First-principles data

## α-copper indium diselenide
r2SCAN+D3(BJ) results
formation energy: -0.5 eV per atom
expt.: formation enthalpy = -200 kJ/mol